DFT results

(101)-oriented α-cristobalite SiO₂ with surface concentrations of 2.4 × 10¹⁴ OSi(CH3)3/cm² and 2.4 × 10¹⁴ OH/cm², surface Si atom (bonded to 4 O; 4.9 Å below the surface's top heavy atom; one of 4 alike) / PBEsol ΔSCF on r2SCAN+rVV10 geometries (remark: its lab check passed, but had no case like this; one of several forms of this termination) / Si 2p3/2 BE (vs. E_vac, one-point calibration to experiment) 107.60 eV / Si 2p3/2 chemical shift referenced to the substrate's own Si 2p3/2 line 0.02 eV
p(2×2) asymmetric-dimer reconstruction of clean Si(100), Si atom (in H8NSi3; bonded to 3 H and N; Si-N 1.70 Å) of reacted trisilylamine (split into H8NSi3 (on Si) and H (on Si)), θ = 0.85 nm⁻² / HSE06 ΔSCF on r2SCAN+rVV10 geometries (remark: its lab check passed, but had no case like this; other products may be lower) / Si 2p3/2 core-electron binding energy (CEBE) from the adsorbate-free substrate's vacuum level on a scale anchored to one measured line 106.69 eV / Si 2p3/2 chemical shift referenced to the substrate's own Si 2p3/2 line 2.40 eV
NiSi(010) (clean surface, Pnma indexing, b = shortest axis), surface Si atom (bonded to 4 Ni and Si, and to C of the adsorbate; 0.2 Å above the adsorbate-free surface's top heavy atom) beside reacted AlMe2(OiPr) (split into C4H10AlO (on Ni and Si) and CH3 (on Si)), θ = 0.44 nm⁻² / r2SCAN ΔSCF on r2SCAN+rVV10 geometries (remark: its lab check passed, but had no case like this; the thin slab distorts; the surface is metastable, as it has a lower form; other products may be lower) / Si 2p3/2 XPS peak position on a Fermi-referenced binding-energy scale calibrated with one measured line 99.32 eV / Si 2p3/2 chemical shift referenced to the substrate's own Si 2p3/2 line -0.25 eV / initial-state Si 2p3/2 chemical shift referenced to the substrate signal -0.36 eV / final-state (screening) contribution to the Si 2p3/2 binding energy shift from the substrate line 0.11 eV
hydroxylated monoclinic HfO₂(1̄11) surface (2.3 terminal OH/nm², 2.3 bridging OH/nm²), Si atom (in Cl5Si2; bonded to 3 Cl and Si, and to O of the surface) of reacted Si2Cl6 (split into Cl5Si2 (on Hf and O) and Cl (on Hf)), θ = 0.76 nm⁻² / r2SCAN ΔSCF on r2SCAN+rVV10 geometries (remark: its lab check passed, but had no case like this; other products may be lower) / Si 2p3/2 core-electron binding energy (CEBE) from the adsorbate-free substrate's vacuum level on a scale anchored to one measured line 107.56 eV
clean CoSi₂(111) surface with Si–Co–Si trilayer termination, Si atom (bonded to H and 3 N) of intact adsorbed SiH(NMe2)3, θ = 0.91 nm⁻² / r2SCAN ΔSCF on r2SCAN+rVV10 geometries (remark: its lab check passed, but had no case like this; at best metastable, as a reacted form is lower; the hole is probably overscreened in this small cell) / Si 2p3/2 XPS peak position on a Fermi-referenced binding-energy scale calibrated with one measured line 102.41 eV / Si 2p3/2 chemical shift referenced to the substrate's own Si 2p3/2 line 3.02 eV / final-state (screening) contribution to the Si 2p3/2 binding energy shift from the substrate line 1.29 eV